DFT results

Q: What does optB88-vdW//rev-vdW-DF2 give for Al(CH3)F(ads) → Al(CH3)(ads) + F(ads) on the Pt(111) surface (remark: this method puts whole depositions too far uphill; a bond is so stretched that an adsorbate may be little more than its pieces)?
A: The reaction energy relative to isolated adsorbed species, without coadsorbate interactions is 1.89 eV.

Q: What does r2SCAN+rVV10//rev-vdW-DF2 give for splitting of chemisorbed AlF2I into adsorbed AlF2 and an iodine adatom on Al-terminated NiAl(100) (remark: this method puts whole depositions too far uphill)?
A: The reaction energy relative to isolated adsorbed species, without coadsorbate interactions is -0.12 eV.

Task: estimate the r2SCAN+rVV10//rev-vdW-DF2 result for the reaction CH3OH* → CH3O* + H* on Mo(321) precovered with 3.0 (CH3)3CN per nm² (1.67 nm² cell) (remark: not checked against measurements; the layer has a lower arrangement that the search missed; the search may have missed a lower arrangement of the layer).
Answer: reaction energy relative to isolated adsorbed species, without coadsorbate interactions -1.95 eV

Q: What does rev-vdW-DF2 give for the reaction Al(CH3CH(CH2)CH3)3Cl* + ZrCp2Cl* → Zr(CH3CH(CH2)CH3)Cp2Cl* + Al(CH3CH(CH2)CH3)2Cl* on Al-terminated D023-ZrAl3(110) (remark: this method puts whole depositions too far uphill)?
A: The reaction energy relative to isolated adsorbed species, without coadsorbate interactions is 0.20 eV.

Q: What does r2SCAN+rVV10 give for the reaction O-H* + O-Zr(NMe2)3* → (O)2Zr(NMe2)2* + HNMe2 (later ligand exchange; following O-H* + Zr(NMe2)4 → O-Zr(NMe2)3* + HNMe2; the grafted Zr is bonded to one O and two OH of the surface) on hydroxylated hexagonal La2O3(0001), with 10.0 OH per nm² (1.20 nm² cell) (remark: not checked against measurements)?
A: The reaction energy with products at infinite separation is 0.25 eV, the ΔE_r to the adsorbed product state, prior to desorption is -0.47 eV and the energy cost of desorbing the gaseous product from the surface is 0.72 eV.

Q: What does rev-vdW-DF2 give for CH2CH* → C2H2* + H* on the Si/Ti-terminated C54-TiSi2(131) surface (lattice parameters a < b < c) (remark: not checked against measurements)?
A: The reaction energy relative to isolated adsorbed species, without coadsorbate interactions is 0.13 eV.

Task: estimate the RPBE//rev-vdW-DF2 result for the reaction RhO(CH2CHCHCH2)* → RhO* + CH2CHCHCH2* on Rh(100) (remark: this method puts whole depositions too far uphill).
Answer: reaction energy relative to isolated adsorbed species, without coadsorbate interactions -0.07 eV

Task: estimate the HSE06-D3(BJ)//r2SCAN+rVV10 result for the reaction O-H* + O-ZnCl* → (O)2Zn* + HCl (later ligand exchange; following O-H* + ZnCl2 → O-ZnCl* + HCl; the grafted Zn is bonded to one O and one OH of the surface) on hexagonal (wurtzite) ZnO(0001), hydroxylated with 5.6 bridging OH per nm² (1.08 nm² supercell) (remark: not checked against measurements; the polar slab has an unscreened field).
Answer: reaction energy ΔE with the products at infinite separation 3.07 eV, reaction energy to the infinitely separated products, at the most favorable site found 2.91 eV, energy change to the adsorbed products, before desorption 2.63 eV and ΔE for desorption of the volatile product 0.44 eV

Task: estimate the HSE06-D3(BJ)//r2SCAN+rVV10 result for the etch step *TiCl + *O + HF(g) + H2O(g) → *TiCl-F + *O-H + H2O(g) (HF splitting its H-F bond over TiCl and O, with H2O as the proton's relay) on Cl-terminated rutile TiO2(110) with terminal and bridging chlorine coverages of 2.6 and 2.6 nm⁻², respectively (1.15 nm² surface cell) (remark: not checked against measurements; includes the strain of a crowded layer; other bonds change too; sensitive to the slab's thickness).
Answer: ΔE (separated reactants → separated products) -1.18 eV

Task: estimate the RPBE//rev-vdW-DF2 result for the reaction SiHN(CH3)2* → SiN(CH3)2* + H* on Sc/Si-terminated ScSi(010) (axes c < a < b) (remark: not checked against measurements).
Answer: reaction energy relative to isolated adsorbed species, without coadsorbate interactions -0.21 eV

Q: What does optB88-vdW//rev-vdW-DF2 give for the dissociation of adsorbed CH3C into adsorbed CH2C and H on the Si/Ti-terminated Ti5Si3(0001) surface (remark: not checked against measurements; the program warned about an electronic state; an adsorbed atom has sunk below the surface)?
A: The reaction energy relative to isolated adsorbed species, without coadsorbate interactions is -0.83 eV.

Task: estimate the RPBE//rev-vdW-DF2 result for the reaction ZrF2* + H* → ZrF* + HF* on Si-terminated ZrSi2(021) (axes c < a < b) (remark: this method puts whole depositions too far uphill).
Answer: reaction energy relative to isolated adsorbed species, without coadsorbate interactions 1.69 eV

Task: estimate the PBE0-D3(BJ) on r2SCAN+rVV10 geometries result for the reaction Ga-O + HBr → Ga-Br + H-O of one molecule with one Ga-O bond in non-crystalline Ga2O3 (minimum encountered when sampling such bonds) (remark: the same calculation in r2SCAN+rVV10 missed its lab check on reaction energies; a learned potential made the glass; the search is unsure in glasses with a metal; the attacked bond doesn't fully break).
Answer: reaction energy relative to the gas-phase molecule and the pristine glass (negative = exothermic) -1.72 eV

Task: estimate the r2SCAN+rVV10//rev-vdW-DF2 result for the reaction Al(acac)(CH3)* → Al(acac)* + CH3* on Al/Cu-terminated η2-CuAl(001) (axes b < c < a) (acac: acetylacetonate) (remark: this method puts whole depositions too far uphill).
Answer: reaction energy relative to isolated adsorbed species, without coadsorbate interactions 0.82 eV

Q: What does rev-vdW-DF2 give for the surface step BH3* + F* → BH2* + HF* on an Ru(0001) slab carrying 11.8 preadsorbed F atoms per nm² (surface cell area 1.02 nm²) (remark: not checked against measurements; an adsorbed state may be short-lived)?
A: The reaction energy relative to isolated adsorbed species, without coadsorbate interactions is -0.89 eV.

Task: estimate the r2SCAN+rVV10//rev-vdW-DF2 result for SiH3CH3* → SiH2CH3* + H* on F-precovered, Si-terminated Mo3Si(110) (17.7 F/nm²) (surface cell area 1.35 nm²) (remark: not checked against measurements; the surface itself rearranges; the layer rearranges into a higher form than its reference, and a lower one may exist; an adsorbed state may be short-lived).
Answer: reaction energy relative to isolated adsorbed species, without coadsorbate interactions 1.57 eV